Relaxed structures from a DFT study of these cases:
- Mo(C6H6)2 adsorbed on wurtzite CoO(0001) with 5.7 bridging OH per nm² (a model of cobalt's native oxide)
- the reaction Mo(C6H6)2 → Mo(C6H6)* + C6H6 on wurtzite CoO(0001) with 5.7 bridging OH per nm² (a model of cobalt's native oxide)
- the reaction O-H* + Mo(C6H6)2 → O-Mo(C6H6)(C6H6·H)* on wurtzite CoO(0001) with 5.7 bridging OH per nm² (a model of cobalt's native oxide)
- the reaction Mo(C6H6)2 → C12H11Mo* + H* (by C-H scission) on wurtzite CoO(0001) with 5.7 bridging OH per nm² (a model of cobalt's native oxide)

They can include metastable forms and reference structures, such as a clean host or a free molecule. Learned potentials proposed many of the starting structures, and made any amorphous part.

A slab (C12Co48H28MoO56), relaxed in r2SCAN+rVV10 with the first 40 atoms held:
145
Lattice="12.7368 0 0 -6.3684 11.0304 0 0 0 30" pbc="T T F"
H 1.754 0.906 6.001
H 8.122 0.905 6.001
H 0.161 3.662 6
H 6.529 3.664 6.001
H -1.429 6.42 6.001
H 4.937 6.42 6.001
H -3.023 9.176 6.001
H 3.343 9.178 6.001
O 1.616 0.842 6.953
O 7.983 0.842 6.953
O 4.662 0.851 7.036
O 11.029 0.853 7.035
O 0.023 3.598 6.952
O 3.07 3.609 7.035
O 6.391 3.6 6.953
O 9.437 3.61 7.036
O -1.568 6.356 6.953
O 1.477 6.366 7.036
O 4.799 6.357 6.953
O 7.845 6.368 7.035
O -3.161 9.113 6.953
O -0.115 9.124 7.035
O 3.206 9.114 6.953
O 6.253 9.126 7.036
Co -0.131 1.685 7.573
Co 6.238 1.686 7.574
Co -1.722 4.443 7.574
Co 4.645 4.444 7.574
Co -3.314 7.199 7.574
Co 3.053 7.201 7.574
Co -4.906 9.958 7.574
Co 1.46 9.959 7.574
Co 3.228 1.888 7.74
Co 9.595 1.89 7.74
Co 1.635 4.645 7.739
Co 8.002 4.647 7.74
Co 0.044 7.403 7.741
Co 6.411 7.405 7.74
Co -1.55 10.16 7.74
Co 4.818 10.162 7.739
O 6.349 1.799 9.513
O -0.097 1.879 9.518
O 4.75 4.579 9.528
O -1.69 4.652 9.511
O 3.169 7.332 9.542
O -3.279 7.41 9.511
O 1.559 10.048 9.518
O -4.848 10.189 9.494
O 3.241 1.807 9.702
O 9.55 1.907 9.703
O 1.648 4.556 9.702
O 7.95 4.668 9.702
O 0.044 7.278 9.694
O 6.337 7.395 9.695
O -1.546 10.076 9.69
O 4.749 10.178 9.698
Co 7.948 0.872 10.11
Co 1.518 0.989 10.143
Co 6.345 3.648 10.136
Co -0.084 3.735 10.102
Co -1.687 6.494 10.146
Co -3.267 9.257 10.126
Co 4.748 6.405 10.231
Co 3.162 9.172 10.202
Co 0.025 9.125 10.346
Co 6.36 9.26 10.333
Co 4.828 0.881 10.374
Co 11.121 0.978 10.42
Co 3.241 3.645 10.385
Co 9.53 3.752 10.392
Co 1.648 6.397 10.387
Co 7.933 6.518 10.393
O 8.051 0.692 12.021
O 6.44 3.455 12.044
O -0.172 3.849 12.016
O -3.333 9.348 12.033
O 1.441 1.088 12.059
O -1.787 6.581 12.061
O 3.198 9.121 12.146
O 4.822 6.24 12.163
O 0.029 8.989 12.324
O 6.41 9.297 12.269
O 4.918 0.782 12.363
O 11.069 1.03 12.422
O 3.324 3.554 12.389
O 9.485 3.799 12.397
O 1.722 6.321 12.39
O 7.908 6.572 12.387
Co 3.187 1.651 12.844
Co 6.57 1.693 12.796
Co -0.059 2.061 12.801
Co 1.574 4.392 12.8
Co -1.646 4.804 12.844
Co 1.625 9.965 12.802
Co -4.804 10.32 12.848
Co 9.386 1.889 12.852
Co 4.98 4.464 12.888
Co 7.795 4.679 12.866
Co -0.037 7.11 12.86
Co 3.347 7.327 12.86
Co -3.241 7.589 12.867
Co -1.634 9.915 12.869
Co 6.236 7.443 12.976
Co 4.735 10.122 12.95
O 4.714 8.059 14.135
O 2.651 0.323 14.195
O 0.906 3.113 14.19
O -0.686 5.843 14.246
O 7.935 1.916 14.293
O 6.404 4.714 14.284
O -2.268 8.64 14.261
H -3.095 10.868 14.749
H 1.476 2.665 14.826
H -1.673 8.149 14.838
O 1.723 10.361 14.813
H 8.054 0.327 14.852
H 0.419 0.74 14.862
H 7.787 2.682 14.86
H -0.131 5.341 14.851
H 6.311 5.412 14.943
H 1.952 4.95 14.98
H 2.624 10.107 15.132
H 10.738 1.205 15.342
Mo 5.13 9.298 15.478
C -0.098 0.198 15.639
H 4.047 3.835 15.648
C 2.601 5.426 15.705
C 11.277 0.473 15.932
H 1.311 7.127 15.964
C 3.772 4.786 16.093
H -4.752 9.975 16.075
C 2.229 6.637 16.274
C -5.767 10.219 16.35
C 4.243 10.776 16.95
C 4.581 5.364 17.065
C 3.037 7.213 17.244
H 3.204 10.972 17.18
H 5.49 4.866 17.383
C 6.316 9.522 17.394
C 4.211 6.574 17.641
H 2.736 8.145 17.704
C 4.96 9.801 17.689
H 6.822 8.71 17.899
H 4.835 7.011 18.41
H 4.45 9.235 18.453
